DFT results

compound, symmetry, functional, result
C22H26CuF6N6O2Si, P-1, r2SCAN+rVV10, per-atom electron population of the occupied F(2p) states 5.7; band center ε_2p − E_VBM of occupied F states -3.99 eV
K3Y2InSe6, C2/m, r2SCAN+rVV10, per-atom electron population of the occupied Se(4p) states 4.9; band center ε_4p − E_VBM of occupied Se states -1.46 eV
Sc2Au4ZnSn, R-3m, r2SCAN meta-GGA, per-atom electron population of the occupied Sn(5s) states 1.6; EF-referenced center of mass of the occupied Sn 5s partial DOS -7.86 eV; per-atom electron population of the occupied Sn(5p) states 3.3; EF-referenced center of mass of the occupied Sn 5p partial DOS -3.58 eV
Co5GaAl4, P4/mmm, r2SCAN meta-GGA, per-atom electron population of the occupied Al(3p) states 2.3; EF-referenced center of mass of the occupied Al 3p partial DOS -4.51 eV
LaRh6Ga12, R-3m, r2SCAN meta-GGA, per-atom electron population of the occupied Ga(4s) states 1.0; EF-referenced center of mass of the occupied Ga 4s partial DOS -6.78 eV; per-atom electron population of the occupied Ga(4p) states 2.0; EF-referenced center of mass of the occupied Ga 4p partial DOS -3.77 eV
K6TeO6, R-3, r2SCAN meta-GGA, per-atom electron population of the occupied O(2p) states 5.2; band center ε_2p − E_VBM of occupied O states -1.26 eV
CoGa2, Fddd, r2SCAN meta-GGA, per-atom electron population of the occupied Co(3d) states 8.0; EF-referenced center of mass of the occupied Co 3d partial DOS -1.73 eV; per-atom electron population of the occupied Ga(4s) states 1.1; EF-referenced center of mass of the occupied Ga 4s partial DOS -6.56 eV; per-atom electron population of the occupied Ga(4p) states 2.1; EF-referenced center of mass of the occupied Ga 4p partial DOS -4.22 eV
TaVGe, P4/nmm, r2SCAN meta-GGA, per-atom electron population of the occupied Ta(5d) states 4.1; EF-referenced center of mass of the occupied Ta 5d partial DOS -2.87 eV; per-atom electron population of the occupied V(3d) states 4.0; EF-referenced center of mass of the occupied V 3d partial DOS -2.08 eV; per-atom electron population of the occupied Ge(4s) states 1.3; EF-referenced center of mass of the occupied Ge 4s partial DOS -10.28 eV
Zr(C2O4)(OH)2, C2/c, r2SCAN meta-GGA, per-atom electron population of the occupied O(2p) states 4.8; band center ε_2p − E_VBM of occupied O states -3.07 eV
NiRh2Ir, I4/mmm, r2SCAN meta-GGA, per-atom electron population of the occupied Ni(3d) states 8.7; EF-referenced center of mass of the occupied Ni 3d partial DOS -2.09 eV; per-atom electron population of the occupied Rh(4d) states 8.2; EF-referenced center of mass of the occupied Rh 4d partial DOS -3.19 eV; per-atom electron population of the occupied Ir(5d) states 7.8; EF-referenced center of mass of the occupied Ir 5d partial DOS -3.65 eV
PdAg2Bi, F-43m, r2SCAN meta-GGA, per-atom electron population of the occupied Pd(4d) states 9.5; EF-referenced center of mass of the occupied Pd 4d partial DOS -2.61 eV; per-atom electron population of the occupied Ag(4d) states 9.9; EF-referenced center of mass of the occupied Ag 4d partial DOS -4.97 eV; per-atom electron population of the occupied Bi(6s) states 1.9; EF-referenced center of mass of the occupied Bi 6s partial DOS -11.20 eV
NbV2In, P4/mmm, r2SCAN meta-GGA, per-atom electron population of the occupied Nb(4d) states 4.4; EF-referenced center of mass of the occupied Nb 4d partial DOS -2.39 eV; per-atom electron population of the occupied V(3d) states 3.8; EF-referenced center of mass of the occupied V 3d partial DOS -1.90 eV; per-atom electron population of the occupied In(5s) states 1.1; EF-referenced center of mass of the occupied In 5s partial DOS -6.35 eV